Calculations on HfZnCu₂S₄ [I4̄, tetragonal] with revTPSS (remark: doubtful: it includes the strain energy of another functional's geometry) yield an enthalpy of formation of -0.68 eV per atom.

With HSE06, we obtain for NbInO₄ [P4̄m2, tetragonal] a calculated electronic band gap of 3.37 eV.